DFT results

| compound | symmetry | theory | remark | result |
|---|---|---|---|---|
| CaCu5 | P6/mmm, no. 191 | CHGNet 0.3.0 (machine-learned potential) | - | elastic stiffness constant C44 31.11 GPa; polycrystalline Poisson's ratio ν (Hill average) 0.336; polycrystalline longitudinal sound velocity 4.421 km/s; S-wave velocity of the polycrystalline material 2.197 km/s; Debye temperature ΘD from the average sound velocity 296.7 K |
| Li3AgBr4 | R-3m, no. 166 | SevenNet-l3i5+D3(BJ) (machine-learned potential) | - | elastic stiffness constant C44 10.96 GPa |
| Hf3Zr4C2N5 | I4mm, no. 107 | PET-MAD-S 1.6 (machine-learned potential) | - | elastic stiffness constant C44 109.7 GPa; polycrystalline Poisson's ratio ν (Hill average) 0.226; polycrystalline longitudinal sound velocity 6.426 km/s; S-wave velocity of the polycrystalline material 3.825 km/s; Debye temperature ΘD from the average sound velocity 547.7 K |
| Zn8S4Te3Se | P3m1 | PET-OMat-S (machine-learned potential) | - | elastic stiffness constant C44 20.42 GPa |
| GaCu2 | I4/mmm, no. 139 | GGA-PBEsol | - | elastic stiffness constant C44 73.23 GPa |
| Fe3Ni2Co3Ga2 | P4mm, no. 99 | MACE-MPA-0 (machine-learned potential) | - | elastic stiffness constant C44 120.5 GPa |
| ordered In0.5Ga0.5Sb | P3m1, no. 156 | GGA-PBE | doubtful | elastic stiffness constant C44 18.37 GPa; polycrystalline Poisson's ratio ν (Hill average) 0.262; empirical-model Hv 3.385 GPa; polycrystalline longitudinal sound velocity 3.604 km/s; S-wave velocity of the polycrystalline material 2.048 km/s; Debye temperature ΘD from the average sound velocity 210.8 K |
| Sn2Pb2Se3Te | P4/mmm, no. 123 | LDA | - | elastic stiffness constant C44 19.04 GPa; polycrystalline Poisson's ratio ν (Hill average) 0.250; polycrystalline longitudinal sound velocity 3.622 km/s; S-wave velocity of the polycrystalline material 2.090 km/s; Debye temperature ΘD from the average sound velocity 228.2 K |